Calculated properties

When BiO$_6$Rh$_3$ in No. 65 is calculated with HSE06, the computed band gap is 0.00 eV.